Q: What does r²SCAN+rVV10 give for monoclinic LaSbTe3 in P21/m?
A: The cell volume per atom is 32.6 Å³/atom.

Task: estimate the r2SCAN meta-GGA result for monoclinic AsBO3Se in P21.
Answer: calculated density 3.38 g/cm³, formation energy ΔE_cp relative to the most competing phases 15 meV/atom and cohesive energy 4.92 eV per atom